Relaxed structures from a DFT study of these cases:
- an O vacancy with added H near the interface of SiO2 on Si(001)
- an O vacancy near the interface of SiO2 on Si(001)

They can include metastable forms and reference structures, such as a clean host or a free molecule. Learned potentials proposed many of the starting structures, and made any amorphous part.

A periodic cell (H7O85Si166, charge -1), relaxed in r2SCAN:
258
Lattice="12.1738 0 0 0 12.1738 0 -0.3008 0.1299 29.8115" pbc="T T T"
O 5.978 6.083 0.072
Si 9.353 11.261 0.106
O 3.813 1.408 0.161
Si 2.455 8.966 0.41
Si 2.268 0.932 0.525
O 10.414 10.104 0.466
Si 4.494 5.569 0.638
Si 11.733 7.692 0.625
Si 7.109 10.582 0.622
Si 5.289 1.94 0.671
Si 11.905 3.915 0.724
Si 7.46 6.63 0.667
Si 9.555 3.302 0.879
O 9.874 0.338 0.97
Si 2.318 10.997 1.677
Si 3.516 7.351 1.817
Si 6.107 0.1 1.912
Si 1.118 2.438 1.934
Si 7.197 8.602 1.921
Si 10.907 9.441 1.917
Si 8.411 4.977 2.029
Si 12.101 5.877 1.969
Si 4.821 3.745 2.056
Si 9.655 1.41 2.2
Si 4.168 11.571 3.141
Si 1.757 6.648 3.249
Si 5.321 8.016 3.235
Si 0.507 10.426 3.159
Si 2.917 3.14 3.303
Si 9.035 9.099 3.322
Si 7.804 0.696 3.422
Si 11.576 1.788 3.435
Si 6.638 4.293 3.404
Si 10.248 5.559 3.38
Si 1.115 8.553 4.54
Si 3.536 1.223 4.566
Si 5.981 6.184 4.643
Si 4.744 9.809 4.629
Si 10.871 3.678 4.689
Si 2.354 4.917 4.714
Si 8.43 10.966 4.667
Si 12.113 12.116 4.721
Si 7.196 2.485 4.786
Si 9.641 7.346 4.754
Si 1.768 0.608 6.023
Si 5.324 1.833 6.025
Si 0.514 4.304 6.049
Si 4.187 5.528 6.038
Si 11.511 7.973 6.017
Si 2.921 9.154 5.975
Si 6.584 10.367 6.016
Si 9.055 3.072 6.079
Si 7.79 6.732 6.06
Si 10.249 11.558 6.051
Si 9.648 1.226 7.404
Si 1.127 2.451 7.373
Si 4.758 3.676 7.378
Si 8.415 4.9 7.415
Si 12.085 6.136 7.388
Si 3.551 7.351 7.376
Si 7.189 8.555 7.407
Si 10.866 9.752 7.424
Si 2.342 10.959 7.382
Si 5.972 12.192 7.382
Si 7.802 0.631 8.749
Si 2.938 3.075 8.746
Si 11.475 1.849 8.754
Si 6.581 4.267 8.758
Si 10.257 5.515 8.752
Si 1.732 6.723 8.75
Si 5.373 7.926 8.768
Si 9.025 9.133 8.776
Si 0.519 10.378 8.774
Si 4.154 11.567 8.753
Si 3.535 1.24 10.104
Si 7.202 2.455 10.129
Si 10.876 3.688 10.115
Si 2.34 4.897 10.122
Si 5.968 6.082 10.146
Si 9.619 7.293 10.145
Si 1.103 8.528 10.123
Si 4.764 9.751 10.126
Si 8.412 10.978 10.11
Si -0.096 12.214 10.13
Si 1.722 0.657 11.498
Si 5.355 1.846 11.463
Si 9.04 3.091 11.468
Si 0.538 4.266 11.489
Si 4.139 5.491 11.523
Si 7.798 6.66 11.519
Si 11.453 7.892 11.485
Si 2.939 9.119 11.468
Si 6.589 10.37 11.473
Si 10.238 11.591 11.461
Si 9.658 1.271 12.805
Si 7.168 8.521 12.809
Si 10.807 9.734 12.796
Si 2.308 10.951 12.775
Si 5.967 12.208 12.82
Si 1.149 2.476 12.916
Si 4.741 3.639 12.86
Si 8.431 4.847 12.937
Si -0.077 6.066 12.859
Si 3.525 7.325 12.888
Si 7.809 0.72 14.142
Si 0.479 10.311 14.109
Si 4.117 11.543 14.136
Si 11.458 1.849 14.225
Si 5.377 7.937 14.222
Si 8.971 9.144 14.162
Si 2.988 3.032 14.339
Si 6.533 4.221 14.261
Si 10.324 5.445 14.277
Si 1.706 6.693 14.277
Si 8.357 11.049 15.426
Si -0.117 12.129 15.448
Si 9.702 7.352 15.516
Si 3.552 1.1 15.631
Si 5.993 6.111 15.565
Si 1.034 8.546 15.578
Si 4.748 9.77 15.56
Si 7.106 2.385 15.684
Si 10.87 3.587 15.709
Si 2.415 4.92 15.676
Si 6.43 10.909 16.748
Si 10.251 11.418 16.726
Si 1.763 0.093 16.824
Si 7.967 6.486 16.769
Si 2.811 9.363 16.837
Si 5.54 1.024 16.94
Si 8.797 3.451 16.931
Si 11.248 8.465 16.918
Si 0.59 4.27 16.988
Si 4.266 5.564 17.053
O 10.691 9.947 17.305
O 8.398 4.996 17.364
O 2.31 10.823 17.385
O -0.033 5.58 17.722
H 4.718 4.366 17.832
H 9.999 0.122 17.907
O 7.832 7.532 18.033
O 6.9 10.129 18.144
O 1.288 0.772 18.247
O 3.05 8.447 18.203
O 1.157 3.378 18.253
O 8.807 2.688 18.442
O 11.414 7.898 18.451
Si 4.123 7.315 18.661
Si 7.011 8.668 18.818
Si 11.591 6.395 18.988
O 5.514 8.093 19.023
Si 4.683 1.323 19.14
Si 1.658 2.094 19.066
O 3.264 2.138 19.336
H 10.316 5.859 19.476
O 4.484 12.007 19.806
Si 9.017 3.094 19.954
O 5.767 2.116 20.125
O 0.515 6.36 20.176
O 3.682 6.742 20.156
O 7.814 8.893 20.216
O 10.564 3.124 20.344
O 8.288 4.431 20.429
O 0.826 2.01 20.479
H 2.24 11.025 20.531
O 6.034 5.717 20.761
O 8.243 1.806 20.998
Si 3.572 11.38 21.009
H 2.404 8.078 21.102
O 8.482 11.331 21.126
O 10.69 0.741 21.204
Si 11.568 2.141 21.168
Si 4.675 6.369 21.384
Si 6.551 2.099 21.507
Si 7.205 4.939 21.522
Si 8.102 9.775 21.521
Si 9.177 0.475 21.679
Si 0.598 6.959 21.665
O 4.287 10.08 21.657
O 1.766 8.064 21.824
O 11.353 7.644 22.034
O 3.459 0.338 22.173
O 6.668 3.546 22.189
O 5.088 7.678 22.227
O 4.014 5.23 22.32
O 9.346 9.248 22.387
O 6.775 9.77 22.424
O 5.987 1.042 22.584
O 0.828 5.685 22.637
Si 5.26 9.235 22.617
O 11.709 2.733 22.657
O 7.776 5.881 22.689
O 4.036 2.669 23.136
Si 10.423 8.32 23.148
Si 4.43 1.11 23.191
O 9.966 4.665 23.189
O 8.992 0.68 23.255
Si 3.912 4.213 23.575
Si 10.985 3.589 23.833
Si 8.93 5.742 23.825
O 9.65 7.17 24.002
O 2.462 4.409 24.247
Si 1.126 5.298 24.166
O 11.325 9.186 24.176
O 4.959 9.436 24.201
O 11.296 0.306 24.416
Si 9.855 1.009 24.604
O 4.303 0.442 24.66
O 10.088 2.599 24.737
O -0.08 4.353 24.713
O 5.058 4.529 24.676
O 1.717 12.031 24.899
O 1.226 6.65 25.021
O 4.806 7.067 25.128
O 8.352 5.204 25.221
Si 5.435 8.519 25.462
O 7.064 8.509 25.582
Si 0.239 12.193 25.555
Si 3.105 0.114 25.724
Si 11.197 9.397 25.791
O 9.077 0.479 25.878
Si 4.937 5.636 25.861
O 9.601 9.437 26.038
O -0.233 10.782 26.232
O 0.335 1.342 26.516
Si 1.146 7.381 26.466
O 2.281 8.531 26.49
O 11.885 8.143 26.566
Si 8.089 9.282 26.592
O 2.926 1.414 26.676
Si 7.745 5.111 26.726
O 3.646 5.264 26.727
O 3.307 11.011 26.681
O 6.266 5.762 26.754
O 7.473 10.776 26.75
O 4.827 8.995 26.886
O 7.471 3.575 27.13
Si 8.279 12.115 27.171
Si 3.327 9.498 27.259
Si 1.577 1.935 27.437
O 1.758 3.556 27.584
O 1.375 6.215 27.581
O 7.269 1.067 27.704
O 8.737 5.912 27.718
Si 2.472 5.016 27.81
O 8.188 8.497 27.991
O 9.317 11.73 28.338
Si 7.28 2.546 28.372
O 1.288 1.196 28.841
Si 8.742 7.175 28.786
O 3.009 9.418 28.834
H -0.172 4.277 29.121
O 5.879 2.628 29.191
H 6.042 10.505 29.172
O 8.554 2.829 29.308
O 3.175 5.169 29.25
O 10.277 7.446 29.287
O 0.668 8.469 29.778

A periodic cell (H7O85Si166, charge +3), relaxed in r2SCAN:
258
Lattice="12.1738 0 0 0 12.1738 0 -0.3008 0.1299 29.8115" pbc="T T T"
O 0.956 8.33 0.006
O 5.96 6.083 0.094
Si 9.347 11.253 0.117
O 3.814 1.405 0.192
Si 2.446 8.957 0.421
Si 2.268 0.927 0.531
O 10.412 10.104 0.495
Si 4.474 5.567 0.639
Si 11.719 7.687 0.647
Si 7.103 10.572 0.631
Si 5.295 1.941 0.675
Si 11.903 3.921 0.735
Si 7.45 6.628 0.664
Si 9.555 3.3 0.891
O 9.852 0.329 0.993
Si 2.317 10.992 1.69
Si 3.507 7.347 1.835
Si 6.106 0.095 1.917
Si 1.11 2.436 1.94
Si 7.193 8.595 1.934
Si 10.898 9.441 1.938
Si 8.403 4.978 2.033
Si 12.091 5.875 1.996
Si 4.814 3.744 2.063
Si 9.648 1.405 2.213
Si 5.316 8.015 3.249
Si 0.507 10.424 3.176
Si 4.169 11.57 3.151
Si 2.911 3.141 3.312
Si 1.754 6.645 3.271
Si 9.025 9.096 3.34
Si 7.793 0.695 3.436
Si 11.573 1.783 3.443
Si 6.631 4.293 3.411
Si 10.233 5.559 3.394
Si 3.531 1.224 4.57
Si 1.112 8.553 4.555
Si 4.739 9.81 4.638
Si 10.86 3.677 4.694
Si 2.351 4.914 4.729
Si 5.978 6.184 4.651
Si 8.424 10.966 4.678
Si 12.11 12.115 4.732
Si 7.186 2.487 4.792
Si 9.634 7.345 4.771
Si 1.764 0.608 6.03
Si 5.313 1.84 6.031
Si 4.186 5.531 6.049
Si 11.504 7.974 6.029
Si 2.916 9.158 5.986
Si 6.578 10.374 6.026
Si 9.048 3.072 6.084
Si 0.501 4.303 6.052
Si 7.783 6.738 6.074
Si 10.243 11.558 6.056
Si 9.643 1.227 7.408
Si 1.118 2.451 7.378
Si 4.756 3.681 7.396
Si 8.408 4.899 7.425
Si 12.078 6.134 7.397
Si 3.546 7.352 7.394
Si 7.187 8.564 7.426
Si 10.859 9.756 7.433
Si 2.336 10.962 7.4
Si 5.96 12.2 7.394
Si 2.927 3.086 8.748
Si 7.796 0.64 8.751
Si 11.468 1.847 8.754
Si 6.583 4.263 8.777
Si 10.247 5.523 8.759
Si 1.725 6.722 8.761
Si 5.37 7.934 8.783
Si 9.023 9.153 8.794
Si 0.507 10.384 8.782
Si 4.149 11.572 8.769
Si 12.066 0.044 10.139
Si 3.527 1.256 10.098
Si 7.207 2.45 10.148
Si 10.87 3.686 10.109
Si 2.329 4.897 10.134
Si 5.969 6.084 10.149
Si 1.094 8.532 10.122
Si 4.769 9.758 10.138
Si 8.407 11.008 10.129
Si 9.611 7.305 10.151
Si 1.71 0.681 11.49
Si 5.351 1.824 11.468
Si 9.053 3.098 11.487
Si 0.516 4.268 11.499
Si 4.143 5.479 11.522
Si 7.794 6.678 11.532
Si 11.441 7.915 11.495
Si 2.929 9.128 11.459
Si 6.593 10.38 11.497
Si 10.225 11.637 11.497
Si 2.314 10.978 12.749
Si 7.178 8.535 12.84
Si 10.776 9.758 12.797
Si 9.682 1.326 12.88
Si 1.129 2.484 12.934
Si 4.751 3.618 12.861
Si 8.438 4.861 12.936
Si -0.105 6.074 12.858
Si 3.526 7.328 12.862
Si 5.95 12.196 12.859
Si 0.456 10.416 14.039
Si 7.803 0.743 14.148
Si 6.558 4.21 14.241
Si 1.716 6.663 14.219
Si 5.359 7.947 14.213
Si 8.968 9.169 14.209
Si 4.086 11.502 14.175
Si 11.474 1.945 14.344
Si 3.002 2.975 14.31
Si 10.294 5.499 14.304
Si 0.969 8.57 15.384
Si 8.311 11.075 15.444
Si 5.984 6.1 15.507
Si -0.136 12.154 15.504
Si 2.472 4.874 15.602
Si 9.699 7.376 15.611
Si 4.712 9.711 15.633
Si 3.533 1.054 15.662
Si 7.09 2.403 15.701
Si 10.934 3.783 15.854
Si 7.854 6.635 16.773
Si 2.652 9.289 16.764
Si 6.377 10.949 16.771
Si 10.2 11.439 16.757
Si 11.32 8.543 16.875
Si 1.749 12.217 16.894
Si 5.509 1.063 16.974
Si 8.832 3.387 16.967
Si 4.299 5.517 17.001
Si 0.773 4.433 17.12
O 10.609 9.939 17.288
O 2.219 10.71 17.426
O 8.299 5.052 17.547
H 4.755 4.326 17.784
H 9.97 0.135 17.946
O 0.795 5.868 17.922
O 7.573 7.549 18.093
O 2.543 8.013 18.231
O 6.854 10.207 18.174
O 1.34 0.741 18.309
O 1.134 3.349 18.28
O 11.97 8.179 18.346
O 8.806 2.688 18.472
H 8.142 5.061 18.517
Si 1.015 7.23 18.725
Si 4.046 7.193 18.663
O 5.208 8.313 18.852
Si 6.791 8.755 18.859
Si 1.671 2.085 19.118
Si 4.676 1.336 19.185
O 3.279 2.187 19.346
O 4.442 12.009 19.782
Si 9.033 3.016 20.019
O 5.787 2.106 20.141
O 3.763 6.585 20.132
O 1.108 6.995 20.279
O 7.544 8.91 20.276
O 10.582 3.071 20.362
O 8.305 4.419 20.355
O 0.838 1.981 20.512
H 2.277 10.938 20.58
O 6.104 5.719 20.736
O 8.258 1.773 21.007
Si 3.599 11.359 21.037
O 10.694 0.689 21.211
Si 11.579 2.085 21.21
O 8.462 11.291 21.167
Si 4.739 6.336 21.408
Si 6.559 2.078 21.538
Si 7.255 4.932 21.523
Si 8.053 9.74 21.573
Si 9.192 0.42 21.723
O 4.42 10.12 21.655
Si 0.822 7.171 21.857
O 11.49 7.721 22.011
O 3.468 0.338 22.17
O 6.731 3.535 22.178
O 5.136 7.684 22.174
O 4.111 5.201 22.349
O 9.36 9.132 22.262
O 1.964 8.183 22.399
O 5.997 1.018 22.6
O 0.911 5.715 22.567
O 6.824 9.735 22.597
O 11.719 2.684 22.684
O 7.827 5.879 22.671
Si 5.287 9.22 22.666
O 4.065 2.652 23.135
Si 10.466 8.309 23.106
Si 4.435 1.089 23.215
O 9.953 4.595 23.171
O 9.003 0.684 23.279
H 1.985 8.346 23.348
Si 3.953 4.186 23.606
Si 10.996 3.561 23.848
Si 8.973 5.717 23.824
O 9.746 7.122 23.946
Si 1.158 5.303 24.119
O 2.488 4.411 24.229
O 11.303 9.218 24.151
O 4.884 9.373 24.224
O 11.297 0.28 24.43
Si 9.868 0.997 24.642
O 4.298 0.414 24.671
O -0.063 4.383 24.66
O 5.087 4.475 24.718
O 10.123 2.584 24.783
O 1.718 11.989 24.922
O 1.251 6.675 24.958
O 4.801 7.013 25.137
O 8.382 5.219 25.224
Si 5.409 8.472 25.489
O 7.037 8.495 25.59
Si 0.238 12.161 25.574
Si 3.104 12.263 25.746
Si 11.171 9.383 25.779
O 9.071 0.467 25.899
Si 4.956 5.594 25.895
O 9.575 9.41 26.015
O -0.249 10.752 26.245
Si 1.135 7.368 26.435
O 0.332 1.314 26.53
O 11.863 8.106 26.516
O 2.254 8.536 26.471
Si 8.069 9.271 26.592
O 2.922 1.395 26.688
Si 7.772 5.101 26.733
O 3.323 10.991 26.704
O 3.667 5.214 26.758
O 6.291 5.749 26.772
O 7.461 10.765 26.763
O 4.802 8.937 26.912
O 7.501 3.562 27.134
Si 8.268 12.102 27.188
Si 3.311 9.475 27.268
Si 1.572 1.915 27.445
O 1.371 6.189 27.529
O 1.746 3.536 27.601
O 7.268 1.057 27.733
O 8.758 5.9 27.734
Si 2.464 4.995 27.811
O 8.186 8.488 27.993
Si 7.289 2.542 28.379
O 9.31 11.712 28.353
Si 8.74 7.17 28.786
O 2.983 9.389 28.842
O 1.287 1.181 28.857
H -0.169 4.299 29.138
O 5.889 2.637 29.208
H 6.022 10.484 29.194
O 8.558 2.828 29.329
O 3.135 5.182 29.268
O 10.265 7.442 29.32

A periodic cell (H7O85Si166, charge +3), relaxed in r2SCAN:
258
Lattice="12.1738 0 0 0 12.1738 0 -0.3008 0.1299 29.8115" pbc="T T T"
O 0.957 8.334 0.001
O 5.962 6.091 0.092
Si 9.343 11.255 0.117
O 3.809 1.408 0.185
Si 2.447 8.959 0.417
Si 2.264 0.93 0.529
O 10.411 10.11 0.495
Si 4.475 5.574 0.64
Si 11.721 7.694 0.649
Si 7.099 10.575 0.632
Si 5.29 1.941 0.675
Si 11.901 3.924 0.733
Si 7.447 6.639 0.673
Si 9.553 3.304 0.89
O 9.846 0.339 0.981
Si 2.317 10.994 1.686
Si 3.507 7.351 1.835
Si 6.102 0.097 1.918
Si 1.107 2.438 1.938
Si 7.189 8.602 1.941
Si 10.898 9.446 1.939
Si 8.4 4.981 2.032
Si 12.089 5.878 1.993
Si 4.812 3.746 2.06
Si 9.645 1.408 2.21
Si 0.508 10.425 3.175
Si 4.167 11.57 3.151
Si 2.909 3.142 3.311
Si 1.752 6.645 3.27
Si 5.313 8.017 3.252
Si 9.026 9.098 3.342
Si 7.793 0.695 3.435
Si 11.57 1.782 3.441
Si 6.629 4.293 3.409
Si 10.232 5.56 3.393
Si 3.53 1.224 4.569
Si 1.11 8.553 4.554
Si 4.737 9.811 4.64
Si 10.858 3.676 4.692
Si 2.349 4.914 4.727
Si 5.976 6.183 4.651
Si 8.423 10.966 4.678
Si 12.109 12.115 4.731
Si 7.185 2.486 4.791
Si 9.632 7.344 4.77
Si 1.764 0.607 6.029
Si 5.312 1.836 6.031
Si 0.5 4.301 6.05
Si 4.184 5.528 6.047
Si 11.503 7.972 6.028
Si 2.914 9.156 5.985
Si 6.578 10.372 6.026
Si 9.046 3.071 6.083
Si 7.782 6.736 6.074
Si 10.243 11.557 6.056
Si 9.642 1.226 7.407
Si 1.117 2.449 7.376
Si 4.755 3.678 7.396
Si 8.407 4.897 7.425
Si 12.075 6.131 7.395
Si 3.545 7.349 7.392
Si 7.186 8.561 7.427
Si 10.857 9.754 7.431
Si 2.334 10.959 7.398
Si 5.959 12.195 7.396
Si 2.927 3.082 8.746
Si 7.796 0.637 8.752
Si 11.467 1.844 8.752
Si 6.582 4.259 8.778
Si 10.246 5.519 8.759
Si 1.723 6.718 8.757
Si 5.369 7.928 8.782
Si 9.023 9.148 8.794
Si 0.507 10.38 8.78
Si 4.147 11.563 8.769
Si 3.527 1.249 10.094
Si 7.207 2.446 10.148
Si 10.867 3.682 10.109
Si 2.326 4.893 10.128
Si 1.092 8.528 10.119
Si 4.765 9.748 10.14
Si 8.407 11.003 10.127
Si 12.064 12.213 10.135
Si 5.969 6.08 10.15
Si 9.611 7.3 10.153
Si 1.711 0.673 11.484
Si 5.349 1.818 11.465
Si 9.051 3.097 11.489
Si 0.516 4.263 11.495
Si 4.138 5.474 11.518
Si 7.795 6.672 11.535
Si 11.443 7.909 11.494
Si 2.925 9.111 11.464
Si 6.593 10.371 11.493
Si 10.226 11.632 11.494
Si 2.312 10.969 12.743
Si 7.177 8.53 12.841
Si 10.77 9.751 12.794
Si 9.681 1.319 12.876
Si 1.128 2.474 12.925
Si 4.749 3.615 12.852
Si 8.436 4.858 12.942
Si -0.105 6.066 12.858
Si 3.523 7.31 12.876
Si 5.955 12.189 12.852
Si 0.456 10.401 14.032
Si 7.802 0.739 14.147
Si 6.542 4.211 14.234
Si 1.712 6.633 14.238
Si 5.361 7.93 14.215
Si 8.969 9.158 14.212
Si 4.09 11.488 14.164
Si 11.478 1.942 14.335
Si 3 2.963 14.3
Si 10.297 5.512 14.304
Si 0.967 8.556 15.382
Si 8.313 11.07 15.441
Si 6.013 6.104 15.513
Si -0.138 12.146 15.49
Si 3.54 1.045 15.646
Si 2.475 4.83 15.637
Si 9.67 7.372 15.623
Si 4.719 9.704 15.624
Si 7.104 2.41 15.683
Si 10.909 3.77 15.835
Si 2.656 9.288 16.745
Si 7.891 6.516 16.833
Si 6.381 10.938 16.77
Si 10.205 11.43 16.752
Si 5.522 1.066 16.949
Si 8.779 3.513 16.942
Si 11.31 8.529 16.863
Si 1.755 12.206 16.864
Si 4.321 5.499 16.987
Si 0.729 4.412 17.121
O 10.624 9.937 17.292
O 8.325 5.023 17.427
O 2.22 10.706 17.421
H 4.784 4.321 17.784
H 9.983 0.125 17.946
O 0.796 5.839 17.941
O 7.581 7.531 18.084
O 2.544 7.991 18.23
O 6.847 10.193 18.175
O 1.349 0.748 18.285
O 11.97 8.158 18.335
O 8.818 2.696 18.438
O 0.897 3.337 18.401
Si 4.054 7.171 18.644
Si 1.021 7.221 18.715
O 5.21 8.295 18.849
Si 6.8 8.724 18.834
Si 4.669 1.376 19.143
Si 1.664 2.082 19.099
O 3.264 2.256 19.285
H 11.202 3.329 19.42
O 4.404 12.07 19.777
Si 8.953 3.028 19.963
O 5.775 2.141 20.131
O 3.778 6.551 20.117
O 10.674 3.012 20.192
O 1.103 6.988 20.276
O 7.543 8.9 20.263
O 0.877 1.908 20.542
O 8.441 4.421 20.51
H 2.274 10.945 20.584
O 6.141 5.711 20.74
O 8.281 1.792 20.984
Si 3.596 11.38 21.03
O 8.439 11.299 21.146
O 10.672 0.685 21.193
Si 11.644 1.979 21.255
Si 4.764 6.331 21.387
Si 6.522 2.106 21.537
Si 8.048 9.732 21.548
Si 7.284 4.949 21.556
O 4.437 10.149 21.636
Si 9.157 0.417 21.713
Si 0.821 7.17 21.851
O 11.487 7.716 22.021
O 5.137 7.695 22.142
O 3.453 0.347 22.178
O 6.735 3.544 22.19
O 9.374 9.162 22.239
O 4.141 5.206 22.348
O 1.962 8.18 22.399
O 5.992 1.019 22.584
O 11.632 2.728 22.636
O 0.906 5.709 22.561
Si 5.29 9.227 22.642
O 6.832 9.734 22.588
O 7.798 5.903 22.724
O 4.08 2.66 23.13
Si 10.465 8.336 23.099
Si 4.43 1.093 23.217
O 9.955 4.655 23.2
O 9.003 0.696 23.266
H 1.984 8.341 23.348
Si 3.974 4.197 23.605
Si 10.967 3.596 23.865
Si 8.959 5.766 23.859
O 9.727 7.172 23.959
Si 1.168 5.303 24.111
O 11.303 9.251 24.137
O 2.502 4.42 24.215
O 4.882 9.374 24.201
O 11.307 0.32 24.409
Si 9.863 1.006 24.639
O -0.038 4.353 24.649
O 4.301 0.422 24.674
O 5.097 4.476 24.728
O 10.097 2.599 24.771
O 1.718 12.011 24.912
O 1.237 6.672 24.953
O 4.808 7.016 25.122
O 8.393 5.246 25.258
Si 5.41 8.48 25.47
O 7.037 8.505 25.575
Si 0.239 12.185 25.566
Si 3.102 12.272 25.747
Si 11.167 9.403 25.768
O 9.079 0.459 25.89
Si 4.957 5.606 25.897
O 9.573 9.425 26.005
O -0.26 10.779 26.229
Si 1.131 7.377 26.428
O 0.331 1.336 26.521
O 11.863 8.126 26.5
O 2.255 8.539 26.453
Si 8.067 9.276 26.584
O 2.921 1.405 26.686
O 3.657 5.235 26.746
O 3.311 10.996 26.697
Si 7.764 5.114 26.759
O 6.285 5.767 26.783
O 7.457 10.77 26.753
O 4.8 8.948 26.891
O 7.488 3.572 27.136
Si 8.268 12.102 27.186
Si 3.309 9.477 27.259
Si 1.572 1.929 27.446
O 1.363 6.201 27.524
O 1.748 3.549 27.594
O 7.273 1.066 27.715
Si 2.461 5.01 27.809
O 8.752 5.899 27.764
O 8.186 8.489 27.981
O 9.307 11.71 28.349
Si 7.286 2.545 28.38
Si 8.738 7.184 28.8
O 2.982 9.384 28.831
O 1.283 1.189 28.852
H -0.172 4.299 29.135
O 5.886 2.631 29.204
H 6.022 10.484 29.192
O 8.557 2.831 29.323
O 3.138 5.196 29.262
O 10.266 7.457 29.319
